Calculations on K₃VO₂(SO₄)₂ in P2₁ with r²SCAN (remark: signs depend on the cell's orientation) yield a piezoelectric strain coefficient (d34) of -0.7 pC/N and a piezoelectric strain coefficient (d36) of -8.7 pC/N.
Calculations on GePN3 in P21 with r²SCAN (remark: signs depend on the cell's orientation) yield a piezoelectric strain coefficient (d14) of 0.9 pC/N, a piezoelectric strain coefficient (d16) of -0.3 pC/N, a piezoelectric strain coefficient (d21) of -1.2 pC/N, a piezoelectric strain coefficient (d22) of -0.3 pC/N, a piezoelectric strain coefficient (d23) of 1.2 pC/N and a piezoelectric strain coefficient (d25) of -0.4 pC/N.
With r²SCAN, we obtain for ZnGa2SeS3 in P1 (remark: signs depend on the cell's orientation) a piezoelectric strain coefficient (d21) of 0.1 pC/N, a piezoelectric strain coefficient (d22) of 0.2 pC/N, a piezoelectric strain coefficient (d23) of -0.1 pC/N, a piezoelectric strain coefficient (d24) of 0.0 pC/N, a piezoelectric strain coefficient (d25) of -2.1 pC/N and a piezoelectric strain coefficient (d26) of 0.2 pC/N.
Calculations on Na₃Sr₃GaP₄ in P6₃mc with r2SCAN+rVV10 and r2SCAN (remark: signs depend on the cell's orientation) yield a piezoelectric strain coefficient (d15) of -0.6 pC/N, a piezoelectric strain coefficient (d31) of 3.2 pC/N and a piezoelectric strain coefficient (d33) of -6.3 pC/N.
Calculations on Bi₃MnO₇ in Pm with r2SCAN+U and HSE06 (remark: signs depend on the cell's orientation) yield a piezoelectric strain coefficient (d31) of 1.8 pC/N, a piezoelectric strain coefficient (d32) of -0.5 pC/N, a piezoelectric strain coefficient (d33) of 6.0 pC/N and a piezoelectric strain coefficient (d35) of -5.1 pC/N.
With r²SCAN, we obtain for Ba₂Ti₁₁O₂₄ in P1 (remark: signs depend on the cell's orientation) a piezoelectric strain coefficient (d21) of 1.8 pC/N, a piezoelectric strain coefficient (d22) of -2.6 pC/N, a piezoelectric strain coefficient (d23) of -0.2 pC/N, a piezoelectric strain coefficient (d24) of -2.7 pC/N, a piezoelectric strain coefficient (d25) of -3.3 pC/N and a piezoelectric strain coefficient (d26) of 7.9 pC/N.
Calculations on Y3MgAlS7 in P63 with r²SCAN (remark: signs depend on the cell's orientation) yield a piezoelectric strain coefficient (d14) of 1.4 pC/N, a piezoelectric strain coefficient (d15) of 0.7 pC/N, a piezoelectric strain coefficient (d31) of 1.2 pC/N and a piezoelectric strain coefficient (d33) of -9.8 pC/N.
Calculations on Ti₂VO₃(PO₄) in P1 with r2SCAN+U and HSE06 (remark: signs depend on the cell's orientation) yield a piezoelectric strain coefficient (d21) of 3.2 pC/N, a piezoelectric strain coefficient (d22) of -3.3 pC/N, a piezoelectric strain coefficient (d23) of 2.1 pC/N, a piezoelectric strain coefficient (d24) of 3.2 pC/N, a piezoelectric strain coefficient (d25) of -2.3 pC/N and a piezoelectric strain coefficient (d26) of -1.2 pC/N.
Calculations on Ag₃Cu₃P₂S₈ in P1 with r²SCAN (remark: signs depend on the cell's orientation) yield a piezoelectric strain coefficient (d21) of -0.2 pC/N, a piezoelectric strain coefficient (d22) of 1.5 pC/N, a piezoelectric strain coefficient (d23) of -1.0 pC/N, a piezoelectric strain coefficient (d24) of -1.3 pC/N, a piezoelectric strain coefficient (d25) of -0.3 pC/N and a piezoelectric strain coefficient (d26) of -6.8 pC/N.
With r²SCAN, we obtain for ZnTiAs₂O₆ in Cm (remark: signs depend on the cell's orientation) a piezoelectric strain coefficient (d11) of -5.0 pC/N, a piezoelectric strain coefficient (d12) of 9.0 pC/N, a piezoelectric strain coefficient (d13) of 6.4 pC/N, a piezoelectric strain coefficient (d15) of -48.5 pC/N, a piezoelectric strain coefficient (d24) of -67.0 pC/N and a piezoelectric strain coefficient (d26) of 38.8 pC/N.
With r²SCAN, we obtain for wurtzite-stannite Cu₂HgSiSe₄ (remark: signs depend on the cell's orientation) a piezoelectric strain coefficient (d15) of -9.4 pC/N, a piezoelectric strain coefficient (d24) of -3.0 pC/N, a piezoelectric strain coefficient (d31) of -0.9 pC/N, a piezoelectric strain coefficient (d32) of -3.0 pC/N and a piezoelectric strain coefficient (d33) of 3.2 pC/N.
With r²SCAN, we obtain for half-Heusler YPtSb (remark: signs depend on the cell's orientation) a piezoelectric strain coefficient (d14) of 6.7 pC/N.
With r2SCAN+rVV10 and r2SCAN, we obtain for WMo3Te2Se6 in P3m1 (remark: signs depend on the cell's orientation) a piezoelectric strain coefficient (d15) of -0.1 pC/N, a piezoelectric strain coefficient (d22) of 0.7 pC/N, a piezoelectric strain coefficient (d31) of 0.0 pC/N and a piezoelectric strain coefficient (d33) of -0.2 pC/N.
With r²SCAN, we obtain for Cd₄BeS₅ in I4̄ (remark: signs depend on the cell's orientation) a piezoelectric strain coefficient (d14) of 6.9 pC/N, a piezoelectric strain coefficient (d15) of 4.6 pC/N, a piezoelectric strain coefficient (d31) of 2.6 pC/N and a piezoelectric strain coefficient (d36) of 6.3 pC/N.
Calculations on MnTiSnO6 in P42nm with r2SCAN+U and HSE06 (remark: signs depend on the cell's orientation) yield a piezoelectric strain coefficient (d15) of -1.3 pC/N, a piezoelectric strain coefficient (d31) of -0.2 pC/N and a piezoelectric strain coefficient (d33) of 0.1 pC/N.
With r²SCAN, we obtain for RbGe₃TaO₉ in P6̄c2 (remark: signs depend on the cell's orientation) a piezoelectric strain coefficient (d22) of -0.2 pC/N.
Calculations on MgZnTe₂ in Pmn2₁ with r2SCAN+rVV10 and r2SCAN (remark: signs depend on the cell's orientation) yield a piezoelectric strain coefficient (d15) of 3.8 pC/N, a piezoelectric strain coefficient (d24) of 4.0 pC/N, a piezoelectric strain coefficient (d31) of 0.9 pC/N, a piezoelectric strain coefficient (d32) of 1.7 pC/N and a piezoelectric strain coefficient (d33) of -2.4 pC/N.
With r²SCAN, we obtain for CaAl₂SiO₆ in Cc (remark: signs depend on the cell's orientation) a piezoelectric strain coefficient (d31) of -0.5 pC/N, a piezoelectric strain coefficient (d32) of 0.2 pC/N, a piezoelectric strain coefficient (d33) of 1.2 pC/N and a piezoelectric strain coefficient (d35) of 1.0 pC/N.
With r2SCAN+U+rVV10 and HSE06, we obtain for InSnVF₆ in P1 (remark: signs depend on the cell's orientation) a piezoelectric strain coefficient (d11) of 17.0 pC/N, a piezoelectric strain coefficient (d12) of 3.6 pC/N, a piezoelectric strain coefficient (d13) of -2.2 pC/N, a piezoelectric strain coefficient (d14) of -11.9 pC/N, a piezoelectric strain coefficient (d15) of -1.4 pC/N and a piezoelectric strain coefficient (d16) of -1.7 pC/N.
With r²SCAN, we obtain for SrCaLaSbO₆ in Pc (remark: signs depend on the cell's orientation) a piezoelectric strain coefficient (d11) of 1.5 pC/N, a piezoelectric strain coefficient (d12) of -0.4 pC/N, a piezoelectric strain coefficient (d13) of -0.4 pC/N, a piezoelectric strain coefficient (d15) of 3.1 pC/N, a piezoelectric strain coefficient (d24) of -2.9 pC/N and a piezoelectric strain coefficient (d26) of 0.5 pC/N.
Calculations on MgGaON in Pca2₁ with r²SCAN (remark: signs depend on the cell's orientation) yield a piezoelectric strain coefficient (d15) of 5.4 pC/N, a piezoelectric strain coefficient (d24) of 7.1 pC/N, a piezoelectric strain coefficient (d31) of 3.1 pC/N, a piezoelectric strain coefficient (d32) of 3.2 pC/N and a piezoelectric strain coefficient (d33) of -6.5 pC/N.
With r²SCAN, we obtain for HgZnS₂ in Cm (remark: signs depend on the cell's orientation) a piezoelectric strain coefficient (d11) of 7.0 pC/N, a piezoelectric strain coefficient (d12) of -2.9 pC/N, a piezoelectric strain coefficient (d13) of -3.9 pC/N, a piezoelectric strain coefficient (d15) of 7.0 pC/N, a piezoelectric strain coefficient (d24) of -12.1 pC/N and a piezoelectric strain coefficient (d26) of -6.4 pC/N.
With r²SCAN, we obtain for BaBPO5 in P3121 (remark: signs depend on the cell's orientation) a piezoelectric strain coefficient (d11) of 1.4 pC/N and a piezoelectric strain coefficient (d14) of -4.8 pC/N.
With r²SCAN, we obtain for Be4Te3Se in P-4m2 (remark: signs depend on the cell's orientation) a piezoelectric strain coefficient (d15) of -5.0 pC/N and a piezoelectric strain coefficient (d31) of -2.4 pC/N.